First-principles data

Calculations on a Cl atom (bonded to Si, and to Ga of the surface) of intact adsorbed SiMe3Cl on clean (10-10)-oriented GaN surface (coverage = 1.01/nm2) with PBEsol ΔSCF on r2SCAN+rVV10 geometries (remark: not checked against measurements; at best metastable, as a reacted form is lower) yield a Cl 2p3/2 XPS chemical shift from Cl bound to Si in gas-phase chlorotrimethylsilane (TMSCl) of 0.01 eV.
With HSE06 ΔSCF on r2SCAN+rVV10 geometries, we obtain for a Cl atom (in Cl3Hf; bonded to Hf; Cl-Hf 2.29 Å) of the adsorbed product of the step HfCl4 → HfCl3* + Cl* on bare InAs(110) (coverage 0.64 per nm²) (remark: not checked against measurements; the product may have lower forms) a Cl 2p3/2 binding energy shift relative to Cl bonded to Hf in gas-phase HfCl4 of -1.61 eV.
With PBEsol ΔSCF on r2SCAN+rVV10 geometries, we obtain for a Cl atom (bonded to 2 Zr of the surface) of reacted SiH3Cl (split into SiH3 (on O) and Cl (on Zr)) on bare monoclinic ZrO2(-111) (coverage 0.75 per nm²) (remark: not checked against measurements; other products may be lower) a Cl 2p3/2 binding energy shift relative to Cl bonded to Si in gas-phase SiH3Cl of -2.98 eV.
Calculations on a Cl atom (in Cl3W; bonded to W, and to W of the surface; one of 2 alike) of the adsorbed product of the step WCl4* → WCl3* + Cl* (earlier: WCl5 dissociates at its bond to Cl) on adsorbate-free W (110) facet (coverage = 0.88/nm2) with PBEsol ΔSCF on r2SCAN+rVV10 geometries (remark: not checked against measurements; the product may have lower forms) yield a Cl 2p3/2 binding energy shift relative to Cl bonded to H in gas-phase HCl (work function of the adsorbate-free surface added) of -3.75 eV.
Calculations on a Cl atom (bonded to Mo) of intact adsorbed MoO2Cl2 on bare bixbyite In2O3(111) (coverage 0.56 per nm²) with HSE06 ΔSCF on r2SCAN+rVV10 geometries (remark: not checked against measurements; at best metastable, as a reacted form is lower; less sure, as electrons probably drifted into a level that the hole pulls down) yield a Cl 2p3/2 binding energy shift relative to Cl bonded to Mo in gas-phase MoO2Cl2 of -2.24 eV.
Calculations on a Cl atom (bonded to Mo, and to Ir of the surface; Cl-Mo 2.54 Å, Cl-surface Ir 2.41 Å) of intact adsorbed MoOCl4 on (111) surface of iridium with 25% of its fcc hollows occupied by oxygen in a 2×2 superstructure (coverage = 0.98/nm2) with PBEsol ΔSCF on r2SCAN+rVV10 geometries (remark: not checked against measurements; at best metastable, as a reacted form is lower) yield a Cl 2p3/2 binding energy shift relative to Cl bonded to Mo in gas-phase MoOCl4 (work function of the adsorbate-free surface added) of -1.81 eV.
Calculations on a Cl atom (bonded to As of the surface) of reacted ClF3 (split into Cl (on As), F (on As) and 2 × F (on Ga)) on clean (110)-oriented GaAs surface (coverage = 0.74/nm2) with PBEsol ΔSCF on r2SCAN+rVV10 geometries (remark: not checked against measurements; other products may be lower) yield a ΔEB(Cl 2p3/2) relative to Cl bound to 3 F in ClF3(g) of -9.00 eV.
With r2SCAN ΔSCF on r2SCAN+rVV10 geometries, we obtain for a Cl atom (bonded to P; one of 3 alike) of intact adsorbed PCl3 on clean α-Al2O3(0001) surface (coverage = 0.73/nm2) (remark: not checked against measurements; at best metastable, as a reacted form is lower; less sure, as electrons probably drifted into a level that the hole pulls down) a Cl 2p3/2 binding energy shift relative to Cl bonded to P in gas-phase PCl3 of -0.10 eV and a final-state effect on the Cl 2p3/2 core-electron binding energy shift from Cl bonded to P in gaseous PCl3 of -0.94 eV.
Calculations on a Cl atom (in Cl2MoO2; bonded to Mo; one of 2 alike) of reacted MoO2Cl2 (turned into Cl3MoO2 (with Cl from the slab, on Si)) on Si0.5Ge0.5(100)(2×1) surface with one chlorine atom bonded to each end of every dimer (coverage = 0.82/nm2) with HSE06 ΔSCF on r2SCAN+rVV10 geometries (remark: not checked against measurements; one random arrangement of the alloy; other products may be lower; less sure, as electrons probably drifted into a level that the hole pulls down) yield a Cl 2p3/2 binding energy shift relative to Cl bonded to Mo in gas-phase MoO2Cl2 of -2.64 eV.
With HSE06 ΔSCF on r2SCAN+rVV10 geometries, we obtain for a Cl atom (in ClF; bonded to F, and to O of the surface) of reacted ClF3 (split into ClF (on O) and 2 × F (on Hf)) on bare monoclinic HfO2(001) (coverage 0.95 per nm²) (remark: not checked against measurements; the surface is metastable, as it has a lower form; other products may be lower; less sure, as electrons probably drifted into a level that the hole pulls down) a ΔEB(Cl 2p3/2) relative to Cl bound to 3 F in ClF3(g) of -3.32 eV.
Calculations on a Cl atom (in Cl5Ta; bonded to Ta; Cl-Ta 2.32 Å; one of 3 alike) of reacted TaCl5 (inserted into a surface Si-O bond) on dehydrated a-SiO2 (strained, exposed Si sites, 1.4 free OH nm⁻²) (coverage = 0.69/nm2) with r2SCAN ΔSCF on r2SCAN+rVV10 geometries (remark: not checked against measurements; one small patch, and a learned potential made the glass; the surface is metastable, as it has a lower form; other products may be lower) yield a Cl 2p3/2 chemical shift referenced to gas-phase TaCl5, mean of 5 Cl bonded to Ta of -1.52 eV, an initial-state Cl 2p3/2 core-level shift vs. Cl bonded to Ta in gas-phase TaCl5, averaged over 5 such atoms of -0.81 eV and a ΔEFS(Cl 2p3/2) relative to the mean over 5 Cl atoms bonded to Ta in gaseous TaCl5 of -0.71 eV.
Calculations on a Cl atom (bonded to Mo) of intact adsorbed MoO2Cl2 on clean (110)-oriented In0.5Ga0.5As surface (coverage = 0.69/nm2) with r2SCAN ΔSCF on r2SCAN+rVV10 geometries (remark: not checked against measurements; the alloy is an ordered stand-in; less sure, as electrons probably drifted into a level that the hole pulls down) yield a Cl 2p3/2 binding energy shift relative to Cl bonded to Mo in gas-phase MoO2Cl2 of -3.06 eV and a final-state effect on the Cl 2p3/2 core-electron binding energy shift from Cl bonded to Mo in gaseous MoO2Cl2 of -2.07 eV.